DFT results

compound; system; method; remark; result
bare Si(100) p(2×2) surface with tilted dimers; "surface Si atom (bonded to 3 Si, and to C of the adsorbate; 0.3 Å below the adsorbate-free surface's top heavy atom) beside reacted BMe3 (split into C2H6B (on Si) and CH3 (on Si)), at a coverage of 0.85/nm²"; PBEsol ΔSCF on r2SCAN+rVV10 geometries; "its lab check passed, but had no case like this; other products may be lower"; "core-level Si 2p3/2 binding energy (from the vacuum level of the adsorbate-free surface, calibrated to one measured line) 104.44 eV; core-level Si 2p3/2 binding-energy shift (relative to the substrate's own line) 0.10 eV"
dehydrated amorphous SiO2 surface exposing strained silicon atoms and bearing 1.4 free OH groups per square nanometer; "surface Si atom (bonded to H and 3 O; 1.5 Å below the adsorbate-free surface's top heavy atom) beside reacted SiH4 (split into SiH3 (on O) and H (on Si)), at a coverage of 0.69/nm²"; PBEsol ΔSCF on r2SCAN+rVV10 geometries; "its lab check passed, but had no case like this; one small patch, and a learned potential made the glass; the surface is metastable, as it has a lower form; other products may be lower"; "core-level Si 2p3/2 binding energy (from the vacuum level of the adsorbate-free surface, calibrated to one measured line) 108.47 eV; core-level Si 2p3/2 binding-energy shift (relative to the substrate's own line) -0.10 eV"
hydrogen-passivated Si0.5Ge0.5(100)-2×1 surface (one H on each dimer atom); "Si atom (in Cl2Si; bonded to 2 Cl, and to Si and Ge of the surface) of reacted SiCl2 (inserted into a surface Ge-Si bond), at a coverage of 0.82/nm²"; PBEsol ΔSCF on r2SCAN+rVV10 geometries; "its lab check passed, but had no case like this; one random arrangement of the alloy; other products may be lower"; "core-level Si 2p3/2 binding energy (from the vacuum level of the adsorbate-free surface, calibrated to one measured line) 105.85 eV; core-level Si 2p3/2 binding-energy shift (relative to the substrate's own line) 1.77 eV"
bare (0001) face of beta-Si3N4; Si atom (bonded to 3 C and N) of intact adsorbed SiMe3(NMe2), at a coverage of 0.67/nm²; r2SCAN ΔSCF on r2SCAN+rVV10 geometries; "its lab check passed, but had no case like this; the surface is metastable, as it has a lower form; at best metastable, as a reacted form is lower"; "core-level Si 2p3/2 binding energy (from the vacuum level of the adsorbate-free surface, calibrated to one measured line) 107.01 eV; core-level Si 2p3/2 binding-energy shift (relative to the substrate's own line) 0.20 eV; initial-state part of the Si 2p3/2 shift (relative to the substrate's own line) -0.11 eV; final-state (screening) part of the Si 2p3/2 shift (relative to the substrate's own line) 0.31 eV"
Ru(0001)-p(2×2)-O (θ = 1/4, hcp sites); "Si atom (in ClHSi; bonded to H and Cl, and to O and 2 Ru of the surface) of reacted SiH3Cl (split into ClHSi (on O and Ru) and 2 × H (on Ru)), at a coverage of 0.99/nm²"; r2SCAN ΔSCF on r2SCAN+rVV10 geometries; "its lab check passed, but had no case like this; other products may be lower"; core-level Si 2p3/2 binding energy (from the Fermi level, calibrated to one measured line) 100.31 eV
clean (010) face of orthorhombic NiSi (Pnma, shortest axis b); Si atom (bonded to 3 H and N, and to 2 Ni of the surface) of intact adsorbed trisilylamine, at a coverage of 0.89/nm²; RPBE ΔSCF on r2SCAN+rVV10 geometries; "its lab check passed, but had no case like this; the thin slab distorts; the surface is metastable, as it has a lower form; partly dissociated, with a bond stretched by over 18%; at best metastable, as a reacted form is lower"; "core-level Si 2p3/2 binding energy (from the Fermi level, calibrated to one measured line) 101.07 eV; core-level Si 2p3/2 binding-energy shift (relative to the substrate's own line) 1.39 eV"
clean (001)-oriented C54 TiSi2 surface; "surface Si atom (bonded to H, 2 Si and 4 Ti; level with the adsorbate-free surface's top heavy atom) beside reacted SiHMe3 (split into C3H9Si (on Si and Ti) and H (on Si and Ti)), at a coverage of 0.64/nm²"; PBEsol ΔSCF on r2SCAN+rVV10 geometries; "its lab check passed, but had no case like this; the thin slab distorts; the surface is metastable, as it has a lower form; other products may be lower"; "core-level Si 2p3/2 binding energy (from the Fermi level, calibrated to one measured line) 99.62 eV; core-level Si 2p3/2 binding-energy shift (relative to the substrate's own line) 0.47 eV"
pristine CoSi2(111) terminated by a complete Si–Co–Si triple layer; "surface Si atom (bonded to 3 Co and Si, and to N of the adsorbate; 0.1 Å above the adsorbate-free surface's top heavy atom) beside reacted SiH2(NEt2)2 (split into C8H21N2Si (on Co and Si) and H (on Co)), at a coverage of 0.91/nm²"; r2SCAN ΔSCF on r2SCAN+rVV10 geometries; "its lab check passed, but had no case like this; other products may be lower"; "core-level Si 2p3/2 binding energy (from the Fermi level, calibrated to one measured line) 99.48 eV; core-level Si 2p3/2 binding-energy shift (relative to the substrate's own line) 0.09 eV; initial-state part of the Si 2p3/2 shift (relative to the substrate's own line) 0.17 eV; final-state (screening) part of the Si 2p3/2 shift (relative to the substrate's own line) -0.08 eV"
aminated (001) surface of monoclinic HfO2 with 3.8 bridging NH2 and 3.8 bridging OH groups per nm²; "Si atom (in C3H9Si; bonded to 3 C, and to N of the surface) of the adsorbed product of the step N-H* + SiMe3(NMe2) → N-SiMe3* + HNMe2, at a coverage of 0.95/nm²"; PBEsol ΔSCF on r2SCAN+rVV10 geometries; "its lab check passed, but had no case like this; the surface is metastable, as it has a lower form; the product may have lower forms"; core-level Si 2p3/2 binding energy (from the vacuum level of the adsorbate-free surface, calibrated to one measured line) 104.67 eV
pristine molybdenum (110) substrate; Si atom (bonded to 3 H, and to 3 Mo of the surface) of intact adsorbed Si2H6, at a coverage of 0.89/nm²; r2SCAN ΔSCF on r2SCAN+rVV10 geometries; "its lab check passed, but had no case like this; partly dissociated, with a bond stretched by over 18%; at best metastable, as a reacted form is lower"; core-level Si 2p3/2 binding energy (from the Fermi level, calibrated to one measured line) 99.86 eV